Simulation summary

compound, space group, theory, result
CuAlTe2, I-42d, HSE06+D3, HSE06 bulk modulus 61 GPa; HSE06 shear modulus G 26 GPa; Young's modulus E from the HSE06 hybrid functional 69 GPa; average elastic wave velocity vm 2.461 km s⁻¹; G_min 16.3 GPa
orthorhombic Ho(TeO₃)Cl, No. 62, DFT-HSE06, HSE06 bulk modulus 41 GPa; HSE06 shear modulus G 21 GPa; Young's modulus E from the HSE06 hybrid functional 54 GPa